DFT results

Calculations on Fe6 Ge1 Si5 Zr1 (P-6m2) with TPSS (remark: not the ground state) yield a density of states within about 0.4 eV of the Fermi level of 0.823 states/eV per atom, a spin polarisation near the Fermi level of -41.93 % and a largest spin moment on one atom of 1.336 μB.

Calculations on neutral O in an interstitial position in zinc-blende GaBi (32-atom supercell) with AM05 (remark: doubtful) yield a density of states within about 0.4 eV of the Fermi level of 0.213 states/eV per atom.

Calculations on Ag1 Ga1 O6 Sn2 (R3) with r2SCAN yield a density of states within about 0.4 eV of the Fermi level of 0.042 states/eV per atom.

Calculations on Ca replacing Ba in Ba2 Fe1 Nb1 O6 (P4/mmm) (sublattice concentration 1/6) with PBEsol (remark: not the ground state) yield a density of states within about 0.4 eV of the Fermi level of 0.235 states/eV per atom, a spin polarisation near the Fermi level of -36.99 %, a net spin moment of the cell of 11.44 μB and a largest spin moment on one atom of 3.062 μB.